compound; space group; theory; result
CrPd; Pnma; r2SCAN meta-GGA; NN Cr–Pd separation 2.70 Å
RbAg2TaCl8; P-1; r²SCAN+rVV10; "NN Ta–Cl separation 2.35 Å; NN Ag–Cl separation 2.52 Å; NN Rb–Cl separation 3.23 Å"
Br5CuPuTl; C2/c; r²SCAN+U; "NN Cu–Br separation 2.43 Å; NN Pu–Br separation 2.88 Å; NN Tl–Br separation 3.29 Å"
MgNiO4Pb; Imma; r²SCAN+U; "NN Mg–O separation 1.99 Å; NN Ni–O separation 2.09 Å; NN Pb–O separation 2.13 Å"
CaPd3Sn; Cmcm; r2SCAN meta-GGA; "distance between nearest palladium atoms 2.58 Å; NN Pd–Sn separation 2.58 Å; NN Ca–Pd separation 3.13 Å"
Ca2NiRh4As3; P-4m2; r2SCAN meta-GGA; "NN Rh–As separation 2.38 Å; NN Ni–Rh separation 2.43 Å; NN Ca–Rh separation 3.15 Å"
AlAuCuTi; F-43m; r2SCAN meta-GGA; "NN Au–Al separation 2.69 Å; NN Ti–Cu separation 2.69 Å"
MnO8P2Zn2; P21/c; r²SCAN+U; "NN P–O separation 1.52 Å; NN Zn–O separation 1.93 Å; NN Mn–O separation 2.09 Å"
Ca2F18Zn7; P-1; r2SCAN meta-GGA; "NN Zn–F separation 1.93 Å; NN Ca–F separation 2.31 Å"
CuHgI2; P2/m; r²SCAN+rVV10; "NN Cu–I separation 2.57 Å; distance between nearest mercury atoms 2.63 Å"
Ba3AuAs; C2/m; r²SCAN+rVV10; "NN Ba–As separation 3.29 Å; NN Ba–Au separation 3.36 Å"
NiV3(PO4)4; Pm; r²SCAN+U; "NN P–O separation 1.49 Å; NN V–O separation 1.90 Å; NN Ni–O separation 1.93 Å"
Au5Sr2Zn2; P4/mmm; r2SCAN meta-GGA; "distance between nearest zinc atoms 2.52 Å; NN Au–Zn separation 2.58 Å; distance between nearest gold atoms 3.14 Å; NN Sr–Au separation 3.14 Å"
Br6Rb4Sn; R-3c; r²SCAN+rVV10; "NN Sn–Br separation 2.98 Å; NN Rb–Br separation 3.38 Å"
Na2Au2UTe4; C2/m; r²SCAN+rVV10; "NN Au–Te separation 2.75 Å; NN U–Te separation 3.05 Å; NN Na–Te separation 3.14 Å"
BiCrO4; Cmmm; r²SCAN+U; "NN Cr–O separation 1.97 Å; NN Bi–O separation 2.07 Å"
Sc3Rh2Ga9; Immm; r2SCAN meta-GGA; "distance between nearest gallium atoms 2.47 Å; NN Rh–Ga separation 2.57 Å; NN Sc–Rh separation 2.91 Å; NN Sc–Ga separation 2.96 Å"
LiGaHfBr6; P-31c; r²SCAN+rVV10; "NN Hf–Br separation 2.61 Å; NN Li–Br separation 2.70 Å; NN Ga–Br separation 3.05 Å"
TlCu2MnS4; I-42m; r2SCAN meta-GGA; "NN Cu–S separation 2.29 Å; NN Mn–S separation 2.35 Å; NN Tl–S separation 2.57 Å"
Ag6InZn; P4/mmm; r2SCAN meta-GGA; "distance between nearest silver atoms 2.83 Å; NN Ag–Zn separation 2.86 Å; NN Ag–In separation 2.92 Å"
AlLa2Sc; P4mm; r2SCAN meta-GGA; "NN Sc–Al separation 2.96 Å; NN La–Al separation 3.32 Å; NN La–Sc separation 3.50 Å"
Na2CoP2O7; P42/mnm; r²SCAN+U; "NN P–O separation 1.50 Å; NN Co–O separation 1.95 Å; NN Na–O separation 2.38 Å"
C2La4N5; C2/m; r2SCAN meta-GGA; "NN C–N separation 1.42 Å; NN La–N separation 2.49 Å"
Cr3Rh5; Amm2; r2SCAN meta-GGA; "NN Cr–Rh separation 2.64 Å; distance between nearest rhodium atoms 2.65 Å"
Li4O16Ti3V5; P1; r²SCAN+U; "NN Li–O separation 1.75 Å; NN V–O separation 1.89 Å; NN Ti–O separation 1.90 Å"
F7Fr2Hg2Rb; I4/mmm; r2SCAN meta-GGA; "NN Hg–F separation 2.25 Å; NN Fr–F separation 3.06 Å; NN Rb–F separation 3.14 Å"
olivine S4Yb2Zn; -; r2SCAN meta-GGA; "NN Zn–S separation 2.27 Å; NN Yb–S separation 2.69 Å"
Ir2RhW; Ama2; r2SCAN meta-GGA; "distance between nearest iridium atoms 2.69 Å; NN W–Ir separation 2.70 Å; NN W–Rh separation 2.70 Å"
Sr3P; Pnma; r²SCAN+rVV10; NN Sr–P separation 3.07 Å
Ca4Ni3CoSi8O24; P2; r²SCAN+U; "NN Si–O separation 1.59 Å; NN Ni–O separation 2.06 Å; NN Co–O separation 2.08 Å; NN Ca–O separation 2.33 Å"
Rh3RuSi4Y2; P-4m2; r2SCAN meta-GGA; "NN Rh–Si separation 2.36 Å; NN Ru–Si separation 2.36 Å; NN Y–Si separation 3.13 Å"
ordered TiBr0.5Cl1.5; Pmn21; r²SCAN+U+rVV10; "NN Ti–Cl separation 2.55 Å; NN Ti–Br separation 2.69 Å"